Pt at the coincidence-lattice interface between Cu(111) and Si-terminated 3C-SiC(111), one solute atom per 0.72 nm², matched at 13:9 surface cells, rotated by 13.9°, SiC strained by -1.4% and -1.4% by PBEsol (remark: the same calculation in r2SCAN missed its lab check; an idealized interface, with no sites tried inside the SiC; the conductor would break within itself first; includes a transfer of charge that parted faces wouldn't have) => Rice-Wang change in work of separation per solute atom, solute on the SiC fracture surface (negative if embrittling) -0.39 eV
monoclinic HfO2 (P21/c), Si on Hf's site next to Si on Hf's site, net spin 0 μB at charge 0 and 1 μB at charge -1 by HISS (remark: one charge is never the lowest (negative U); this method missed its lab check) => trap level Et − Ev (0/1-) 5.50 eV, trap depth Ec − Et (0/1-) 1.08 eV
a-In–Ga–Zn–O with cation ratio In:Ga:Zn = 2:3:1, 19 O atoms (those within 4 Å of the defect) at an O vacancy with one H 2.9 Å away (charge -1; as H on metal; the missing O was bonded to 1 In and 2 Ga; the metals nearest to the vacant site are Ga at 1.4 Å, Ga at 1.6 Å, In at 2.2 Å, Ga at 2.8 Å and Ga at 3.5 Å) by r2SCAN (remark: not checked against measurements; a learned potential made the glass; metals trap two of the electrons, and in HSE06 such forms are almost never as stable as charge +1; without the cell's charged background, about 0.2 eV higher per unit of positive charge) => average initial-state O 1s core-level binding energy shift relative to the same atoms in the defect-free structure -0.16 eV
dissociation of adsorbed SiI₃CH₃ into adsorbed CH₃ and SiI₃ on the Si-terminated Mo₅Si₃(110) surface by optB88-vdW//rev-vdW-DF2 (remark: not checked against measurements) => reaction energy at infinite separation of the adsorbed species -0.92 eV
hfac* + H₂O₂* → Hhfac* + OOH* on Cu(111), Hhfac: hexafluoroacetylacetone (enol), hfac: hexafluoroacetylacetonate by harmonic transition-state theory on RPBE//rev-vdW-DF2 => log10 of the reverse rate coefficient in s⁻¹ per surface site at 300 °C, for unit coverages of the reacting species 11.1
A-lanthanum oxide, Cr substituting for La (CrLa), charge +1, spin 1, about C3v symmetry, nucleus: O with 1 Cr at 1.82 Å and 3 La at 2.40 to 2.41 Å, 1.82 Å from the atom with the most spin by HSE06 => principal component of A(¹⁷O) with the smallest absolute value -5.05 MHz, ¹⁷O A-tensor eigenvalue of intermediate magnitude -5.05 MHz, largest-magnitude principal value of the ¹⁷O hyperfine tensor 9.40 MHz, core correction A1c to the ¹⁷O Fermi-contact hyperfine coupling 3.00 MHz
aluminum (Fm3̄m), zirconium atoms randomly occupying aluminum lattice sites, 5.8 per 100 lattice sites by r²SCAN on PBEsol geometries => rough proportion of the projected density of states (PDOS) at the Fermi energy due to aluminum 69 %, rough proportion of the projected density of states (PDOS) at the Fermi energy due to zirconium 31 %
Ag substituted at the W position in non-crystalline W₃₉Si₂₃N₃₈, mean over sites by PBEsol on r²SCAN geometries (remark: not checked against measurements; a learned potential made the glass; only 1 site gave a value; sites were chosen for an easy hop of the host's atom) => energy gained on bringing a W vacancy from far away to a neighbouring site 1.20 eV, excess activation energy of vacancy-mediated hopping over W's own (hop barrier difference less vacancy binding) -1.62 eV
pristine α-Al₂O₃(0001), surface Al atom (bonded to H and 3 O; 0.5 Å above the adsorbate-free surface's top heavy atom) beside the adsorbed product of the step SiH3* → SiH2* + H* (earlier: SiH3(NiPr2) dissociates at its bond to NiPr2), coverage 0.73 per nm² by r²SCAN+rVV10 (remark: the product may have lower forms) => Al–H bond length 1.58 Å, distance from Al to its nearest bonded O neighbour 1.75 Å, Al-O bond length (max) 1.85 Å
wurtzite ZnO (P63mc), Ni migration by the interstitial mechanism, path: the lowest for long-range travel within one plane, charge +2 by HSE06 (remark: a rival form or path lies close; not checked against measurements) => migration volume ΔVm = ∂Em/∂P 6.3 Å^3
amorphous In-Zn-O with In:Zn = 1:2, In atom (bonded to 6 O; 3.45 Å from the defect) at interstitial H (charge -1; as H on metal; nearest metals In at 1.9 Å, In at 2.0 Å, Zn at 2.8 Å, In at 2.9 Å and Zn at 3.1 Å) by r2SCAN (remark: such values missed their lab check, which had only other elements; a learned potential made the glass; usually not the lowest form at this charge) => C_Q(¹¹⁵In) -147 MHz, quadrupolar asymmetry parameter ηQ 0.65
gas-phase dissociative ionization e⁻ + NiMe2(tmeda) → NiMe(tmeda)⁺ + CH3 + 2 e⁻, tmeda: tetramethylethylenediamine by PBE0-D3(BJ)//ωB97X-D3(BJ) (remark: not checked against measurements) => thermodynamic energy threshold E_thr at 0 K 7.05 eV